Calculations on MgO2Zn in P3m1 ((0001) in-plane biaxial strain of +1%) with LDA yield a (0001) out-of-plane strain of -1.267 %.
With GFN1-xTB (tight binding), we obtain for AlGa2P3 in I-4m2 ((110) in-plane biaxial strain of +1%) a cell volume per atom of 22.3 A^3/atom.
With PBEsol, we obtain for BaCuH3 in Pm-3m (remark: doubtful) a density of states N(E) averaged over approximately EF ± 0.2 eV of 0.061 states/eV per atom.
With PBEsol, we obtain for Al2AsP in P3m1 (-2.4% strain along [0001], no Poisson relaxation) a theoretical direct gap Eg,dir of 1.772 eV.